Simulation summary

[r2SCAN+rVV10] RbCeCuSe3 (Cmcm), (010) surface: valence band maximum below the vacuum level = 2.93 eV
[r²SCAN] Cs3GaS3 (C2/m), (11-1) surface: valence band maximum below the vacuum level = 3.53 eV
[r²SCAN] orthorhombic AuSi2P3 (Imm2), (0 1 0) surface plane: valence band maximum below the vacuum level = 5.34 eV
[r²SCAN] monoclinic Pd2Ga2O7 (C2/m), (1 0 0) surface plane: valence band maximum below the vacuum level = 7.87 eV